Simulation summary

Within DFT-PBEsol, NaLiMg2F6 in Amm2 (remark: doubtful) is found to have a harmonic average of the effective mass of holes over crystal directions of 2.218 m_e. Within DFT-r2SCAN, PtCu in R-3m is found to have a D(E) averaged from about 0.2 eV below to about 0.2 eV above EF of 0.463 states/eV per atom and a mean Fermi velocity ⟨vF⟩ of 7.142 10⁵ m/s. Within PBE+D3(BJ), an isolated sheet of SnBeS2 in Cm (1 layer) (remark: doubtful) is found to have an E_vac − E_VBM of 5.9 eV. Within DFT-PBEsol, Sn3CdSeTe3 in Pmmm is found to have a D(E) averaged from about 0.4 eV below to about 0.4 eV above EF of 0.194 states/eV per atom. Within optB88-vdW, a neutral Mg-on-Si antisite in CaMgSi in Pnma (24-atom cell, from the pure elements) (remark: doubtful: it includes the strain energy of another functional's geometry) is found to have a defect formation energy of 2.5 eV. The point defect Ge_Si in FeSi-type ruthenium monosilicide in P213 (1 in 16) was studied in PW91 (remark: doubtful: it includes the strain energy of another functional's geometry), where its substitution energy E_sub equals 0.8 eV. The neutral point defect V_Cl in demicheleite-(Cl) (bismuth thiochloride) (24-atom cell) was studied in PBE+D3(BJ) (remark: doubtful), where its net μ_spin per cell equals 0.333 Bohr magnetons and its largest local magnetic moment (spin contribution) equals 0.028 Bohr magnetons. A (110) film of NiAl (about 14 Å thick, with Pt for the outermost Al) was studied in DFT (LDA), where its D(E) averaged from about 0.2 eV below to about 0.2 eV above EF equals 0.554 states/eV per atom. The (100) facet of HfWO4 in Cmmm (13.5 Å film) was studied in DFT (LDA) (remark: doubtful: it includes the strain energy of another functional's geometry), where its E_surf equals 1.3 J m⁻². Within DFT-PBEsol, the (010) facet of TaW in Cmme (11.5 Å film) is found to have a D(E) averaged from about 0.2 eV below to about 0.2 eV above EF of 0.782 states/eV per atom. The point defect F_O (next to 5 La, 2 O and 1 Sc) in La3ScO6 in Amm2 (16.7% F) was studied in B3LYP, where its calculated widest gap in the density of states around EF equals 4.166 eV, its calculated gap between the highest occupied and lowest unoccupied levels equals 0.000 eV, its net μ_spin per cell equals 1 Bohr magnetons and its largest local magnetic moment (spin contribution) equals 0.110 Bohr magnetons. Within DFT-r2SCAN, the (11-20) facet of ZrMoN2 in P-6m2 (7.4 Å film) is found to have a calculated band gap of 0.0 eV. The point defect Cd_Sn in La3Sn in Pm-3m (1 in 8) was studied in PW91 (remark: doubtful: it includes the strain energy of another functional's geometry), where its substitution energy E_sub equals 1.3 eV. The neutral point defect B_i in half-Heusler YNiBi in F-43m (24-atom cell) was studied in DFT-r2SCAN (remark: doubtful: the moment doesn't fit the electron count, so bands are partly filled on this k-mesh), where its net μ_spin per cell equals 0.536 Bohr magnetons and its largest local magnetic moment (spin contribution) equals 0.128 Bohr magnetons. A vanadium-on-tungsten substitution in NbWSSe3 in P3m1 (1 in 4) was studied in vdW-DF-C09 (remark: doubtful: it includes the strain energy of another functional's geometry), where its substitution energy E_sub equals -0.4 eV. Within DFT-PBE, the (100) surface of α-cristobalite-like CO2 in P41212 (9.9 Å film) is found to have an electron affinity (EA) of 3.4 eV. C54 titanium disilicide was studied in DFT (LDA), where its D(E) averaged from about 0.2 eV below to about 0.2 eV above EF equals 0.368 states/eV per atom. Within B3LYP, Sb substituting for Se (site 1 of 2) in Cd5S3Se2 in R3m (12.5% Sb) is found to have a calculated gap between the highest occupied and lowest unoccupied levels of 0.000 eV. Within MEAM (force field), the (101) surface of gamma-TiAl in P4/mmm (11.5 Å film) is found to have an E_surf of 1.5 J m⁻². Within DFT-r2SCAN, the neutral point defect V_Sb in SrZn2Sb2 in P-3m1 (30-atom cell, from the pure elements) (remark: doubtful: it includes the strain energy of another functional's geometry) is found to have a defect formation energy of 2.5 eV. Within PBE+D3(BJ), NbSe2Br2 in C2/m (remark: doubtful) is found to have a static εr of 8. Within DFT-PBE, the point defect As_Se in bismuth oxyselenide (Bi2O2Se) in I4/mmm (1 in 5) (remark: doubtful) is found to have a net μ_spin per cell of 1 Bohr magnetons. The point defect B_Si (site 3 of 3) in open-framework elemental silicon (Si24) in Cmcm (1 in 36) was studied in DFT-PBEsol, where its unit-cell edge length a equals 3.741 Å, its cell parameter along the b axis equals 10.64 Å, its c-axis length equals 12.65 Å, its average of the 4 shortest interatomic distances from the doping site equals 2.050 Å and its volumetric strain based on volume per atom equals -2.686 %. The (0001) facet of hcp elemental gadolinium in P63/mmc (8.5 Å film) was studied in DFT-PBE, where its net magnetization equals 7.8 μB per atom.